Crystal	Space group	System	Functional	Result
Ge2S3	C2	temperature: 300	r2SCAN+D4	c-axis phonon thermal conductivity κ_ph at room temperature (Boltzmann transport equation, r²SCAN meta-GGA) 1.26 W/m·K
tetragonal Cd4Se3S	#121	temperature: 300	r2SCAN+rVV10	c-axis phonon thermal conductivity κ_ph at room temperature (Boltzmann transport equation, r²SCAN meta-GGA) 5.66 W/m·K
kesterite-type Cu2ZnSiTe4	-	temperature: 300	r2SCAN+rVV10	c-axis phonon thermal conductivity κ_ph at room temperature (Boltzmann transport equation, r²SCAN meta-GGA) 8.44 W/m·K
monoclinic Zn2V2O7	#14	temperature: 300, grain: 50	DFT (r2SCAN)	c-axis phonon thermal conductivity κ_ph at room temperature (Boltzmann transport equation, r²SCAN meta-GGA) 2.83 W/m·K; bulk-normalised phonon thermal conductivity κ_ph/κ_ph,bulk at grain size d = 50 nm and T = 300 K (r2SCAN) 63.9 %
ZnBe2Te3	Imm2	temperature: 300	r2SCAN+rVV10	c-axis phonon thermal conductivity κ_ph at room temperature (Boltzmann transport equation, r²SCAN meta-GGA) 19.69 W/m·K
orthorhombic LiBe4P3	#63	temperature: 300	DFT (r2SCAN)	c-axis phonon thermal conductivity κ_ph at room temperature (Boltzmann transport equation, r²SCAN meta-GGA) 10.13 W/m·K
monoclinic CuInTeS	#9	temperature: 300	DFT (r2SCAN)	c-axis phonon thermal conductivity κ_ph at room temperature (Boltzmann transport equation, r²SCAN meta-GGA) 6.47 W/m·K
Ruddlesden–Popper Ba3Sn2O7	-	temperature: 300	DFT (r2SCAN)	c-axis phonon thermal conductivity κ_ph at room temperature (Boltzmann transport equation, r²SCAN meta-GGA) 3.36 W/m·K